Simulation summary

Crystal & Space group & Case & Theory & Remark & Defect formation enthalpy ΔH$_{f}$ [eV] \\
\hline
Hf$_{2}$Rh & Fd-3m & neutral V$_{Rh}$ center, Rh-rich case, periodic cell with 24 atoms & MS-B86bl & doubtful: it includes the strain energy of another functional's geometry & 3.27 \\